Calculated properties

HSE06 gives CsAlAs2Se5 (P1) a computed band gap of 2.54 eV.